Calculated properties

Pd2Cu4Ag in Cm was studied in PBEsol, where its calculated band gap equals 0.0 eV.
ZrPtNi3Pd in R3m was studied in r2SCAN, where its density of states within about 0.4 eV of the Fermi level equals 0.946 states/eV per atom, its shear modulus (Hill average) equals 92.66 GPa, its Young's modulus (Hill average) equals 242.7 GPa, its Poisson's ratio (Hill average) equals 0.310, its longitudinal speed of sound in a polycrystal equals 5.382 km/s and its transverse speed of sound in a polycrystal equals 2.826 km/s.
Ga4P3As in R3m was studied in r2SCAN, where its lattice constant a equals 3.892 Å and its lattice constant c equals 76.29 Å.
Within r²SCAN+D3(BJ), SnZrBr6 in C2/m is found to have a volume of 33 Å³/atom.
Within r²SCAN+SOC, the (110) surface of MgZr in P4/nmm (10.8 Å film) (remark: doubtful: it includes the strain energy of another functional's geometry) is found to have a surface energy of 1.4 J/m2.
Within PBEsol, a (11-20) thin film of PdAuSnSb (≈8-Å-thick layer) is found to have a work function of 4.6 eV.
Within PBEsol, Sc2Pt7RhIn6 in Pm is found to have a volume of 17 Å³/atom.
The (110) surface of Sc2IrCo in Fm-3m (4.4 Å film) was studied in PBEsol, where its largest spin moment on one atom equals 0.000 μB.
Within BLYP, Ge substituting for Co in Co2HfSi2 in I4/mmm (substituted fraction x = 1/10) (remark: doubtful: it includes the strain energy of another functional's geometry) is found to have a substitution energy of 3.1 eV.
Within OFR2, CaSn2S5 (110) in P-1 (t_film = 7.7 Å) is found to have an electron affinity of 5.3 eV.
Ru2PtAl3 in P4/mmm was studied in PBEsol, where its bulk modulus equals 215 GPa.
Within r2SCAN, UIrSi3 in I4mm is found to have a density of states within about 0.2 eV of the Fermi level of 0.541 states/eV per atom, a spin polarisation near the Fermi level of 50.53 % and a largest spin moment on one atom of 2.376 μB.
Fe6Ga in R-3m was studied in PET-OMat-S (machine-learned potential), where its volume equals 12 Å³/atom.
Within HSE06, SrGaSiH in P3m1 is found to have a calculated smallest direct gap of 1.759 eV.
Within r2SCAN, substitutional Nb in iridium in I4/mmm (substituted fraction x = 1/36) is found to have a lattice constant a of 2.724 Å, a lattice constant c of 3.849 Å, a mean distance from the doped site to its 12 nearest neighbours of 2.726 Å and a change in volume per atom of 0.547 %.
Within r2SCAN, Hf3Rh2PdGaAl2 in Cm is found to have a density of states within about 0.4 eV of the Fermi level of 0.431 states/eV per atom.
Within r2SCAN, a neutral Ga vacancy (site 4 of 5) in In2Ga5P4As3 in Cm (28-atom cell, from the pure elements) is found to have a formation energy of 4.4 eV.
Within PBEsol, Hf substituting for Pb in B1 lead monoselenide (substituted fraction x = 1/16) (remark: doubtful) is found to have a substitution energy of -0.6 eV.
Cs4LiNi5S8 in Pm (close pair) was studied in PBEsol, where its net spin moment of the cell equals 1.954 μB, its largest spin moment on one atom equals 0.464 μB and its interaction energy of the pair (negative for attraction) equals 0.669 eV.
Within optPBE-vdW, Cl substituting for O in K2Pb2O3 in I213 (1 in 12) (remark: doubtful: it includes the strain energy of another functional's geometry) is found to have a substitution energy of 1.2 eV.
Within r2SCAN, Cu substituting for Zn in BeZnS2 in I-42d (substituted fraction x = 1/8) is found to have a lattice constant a of 5.138 Å, a lattice constant c of 10.13 Å, a mean distance from the doped site to its 4 nearest neighbours of 2.295 Å and a change in volume per atom of -0.599 %.
Within AM05, YScN2 (110) in I41/amd (t_film = 13.3 Å) is found to have an electron affinity of 2.2 eV.
The (100) surface of Cs2MoOBr5 in I4mm (15.0 Å film) was studied in HSE06, where its mean distance to the nearest neighbour equals 2.620 Å, its distance between the film's outermost nuclei equals 14.95 Å and its shortest distance between two atoms equals 1.655 Å.
Within PET-OMat-S (machine-learned potential), neutral antisite As on the Sb sublattice in In3As2Sb in P63mc (36-atom simulation cell, with respect to the elemental phases) is found to have a formation energy of -0.3 eV.
Nb6CuAs2 in P-62m was studied in PBEsol, where its volume equals 16 Å³/atom.
Substitutional Zr (12-fold site) in wolfram in Pm-3n (substituted fraction x = 1/32) was studied in HSE06, where its substitution energy equals 1.6 eV.
A neutral Ga vacancy defect in W2GaSi3 in P4mm (24-atom simulation cell, with respect to the elemental phases) was studied in PET-OMat-S (machine-learned potential), where its formation energy equals 2.3 eV.
Within r2SCAN, B2 CoFe in Pm-3m is found to have a density of states within about 0.4 eV of the Fermi level of 0.471 states/eV per atom, a spin polarisation near the Fermi level of -48.09 % and a largest spin moment on one atom of 2.978 μB. Measurements on CoFe (Pm-3m) find an ordered moment of 3 μB (B2, for Fe, ordered alloy, approximate value, polarised neutron diffraction).
Within HSE06+D3(BJ), TaW3Se8 in Imm2 is found to have a density of states within about 0.4 eV of the Fermi level of 0.207 states/eV per atom.
Within MACE-MPA-0 (machine-learned potential), TiVS3 in P21/m (remark: without LO-TO splitting) is found to have a highest zone-center phonon of 384 cm-1.
Pt3Al2 in P63/mmc was studied in vdW-DF2, where its density of states within about 0.4 eV of the Fermi level equals 0.217 states/eV per atom.
La5NO2Se2S2 in C2/m was studied in SevenNet-0 (machine-learned potential), where its shear modulus (Hill average) equals 32.82 GPa, its Young's modulus (Hill average) equals 85.05 GPa, its highest zone-centre vibration of the computed cell equals 467.7 cm⁻¹, its energy of mixing from La5NO2S4 and La5NO2Se4 in the C2/m structure equals -4.044 meV/atom, its Poisson's ratio (Hill average) equals 0.296 and its longitudinal speed of sound in a polycrystal equals 4.426 km/s.